Calculated properties

A surface O atom (bonded to Si, and to Al of the adsorbate; 0.3 Å below the adsorbate-free surface's top heavy atom) beside the adsorbed product of the step O-AlEt2* + NH3 → O-AlEt(NH2)* + C2H6 (earlier: AlEt3 monomer binds at O-H and loses Et as C2H6) on SiO2(101) (α-cristobalite, single SiOH: 4.9 nm⁻²) (θ = 0.61 nm⁻²) was studied in r2SCAN+rVV10 (remark: the product may have lower forms), where its oxygen–silicon bond length equals 1.58 Å and its oxygen–aluminum bond distance to the adsorbate equals 1.73 Å.